Simulation summary

When a (001)-oriented CsNa3U4Mo2O20 surface [P-1] is calculated with r2SCAN+rVV10, the electron affinity χ from a semilocal functional is 4.55 eV and the ionization potential (semilocal DFT) is 6.71 eV. We ran r²SCAN on Ca4Cu2ZnSi3 [P21/m] and found that its net magnetic moment μ is 0.04 μ_B/atom. We ran r²SCAN on SiO2: α-quartz with 2 N and 1 O added, structure f19abd and found that its E − E_start is -1.50 eV. We ran the learned potential PET-MAD, at its own relaxed structure and not DFT's on La2Mg3Pd [P4332] and found that its MLIP-relaxed volume is 24.75 Å³/atom, its formation energy from a machine learning potential at its own optimized geometries is -0.312 eV/atom and its MLIP energy above competing phases (MLIP-relaxed structures) is 110 meV per atom. We ran r²SCAN on Cd2(SO4)(OH)2 [C2/c] and found that its ρ is 4.52 g cm⁻³, its energy above the lowest-energy combination of other phases is -32 meV per atom and its energy of cohesion is 3.83 eV/atom. Experimentally, it has a density of 4.56 g/cm³ (β). We ran PBE on half-Heusler NiZnSb and found that its formation enthalpy is -0.22 eV/atom. We ran r²SCAN on Lu3Y2Pt2Pb [I-42m] and found that its computed energy band gap is 0.00 eV. We ran r²SCAN on hafnium silicate [I41/amd] and found that its hole self-trapping energy is 0.36 eV and its hole polaron level above the VBM is 1.36 eV. When a dimer-reconstructed surface with H–Si–Si(O)(O)–H units, strained by −0.5 percent is calculated with Quantum ESPRESSO (PBE, equivalent core), the right-atom Si 2p core level shift is 2.52 eV. We ran band alignment (HSE06, as a correction to r2SCAN+rVV10) on a (001)-oriented TlPbPO4 surface [Pnma] (against: CdTe) and found that its HSE06 CBO vs. CdTe at the lowest-energy facet is 2.55 eV, its HSE06 hole injection barrier from CdTe at the lowest-energy surface is 0.5 eV and its minimum band offset relative to CdTe (HSE06) is 0.50 eV. When copper thiophosphate [P63mc] is calculated with r2SCAN+rVV10, the formation enthalpy is -0.35 eV/atom. When BaPd2 [P6/mmm] is calculated with PBE, the atomic volume is 26.6 Å³/atom.